DFT results

gaseous Co(C2H4), name: (ethylene)cobalt / ωB97M-V//ωB97X-D3(BJ) (remark: a ground state's spin is unsure; spin-contaminated) / Co 4s character of the excess-electron orbital in the relaxed anion 68 % / C 2p character of the excess-electron orbital in the relaxed anion 5 % / share of the attached electron's orbital in the relaxed anion not accounted for by the isolated atoms' occupied shells 23 % / root-mean-square orbital radius r_rms of the excess electron (relaxed anion) 2.6 Å
gaseous Co(SiH3), name: (silyl)cobalt / ωB97M-V//ωB97X-D3(BJ) (remark: a ground state's spin is unsure) / Co 4s character of the excess-electron orbital in the relaxed anion 51 % / Si 3p character of the excess-electron orbital in the relaxed anion 13 % / Si 3s character of the excess-electron orbital in the relaxed anion 9 % / share of the attached electron's orbital in the relaxed anion not accounted for by the isolated atoms' occupied shells 24 % / root-mean-square orbital radius r_rms of the excess electron (relaxed anion) 2.6 Å
gaseous CoI, name: cobalt monoiodide / ωB97M-V//ωB97X-D3(BJ) (remark: a ground state's spin is unsure) / Co 4s character of the excess-electron orbital in the relaxed anion 68 % / I 5p character of the excess-electron orbital in the relaxed anion 15 % / share of the attached electron's orbital in the relaxed anion not accounted for by the isolated atoms' occupied shells 14 % / root-mean-square orbital radius r_rms of the excess electron (relaxed anion) 2.3 Å